Computed values

Q: What does DFT-PBEsol give for tetragonal ordered Mg0.6Zn0.4O (space group I4/mmm)?
A: The volume is 10 Å³ per atom.

Q: What does DFT-PBEsol give for MnPtAgPb (space group F-43m)?
A: The volume is 18 Å³ per atom.